Calculated properties

When Pb3HgSSe3 (Pm) is calculated with DFT (LDA) (remark: doubtful: it includes the strain energy of another functional's geometry), the energy of formation is -0.29 eV/atom.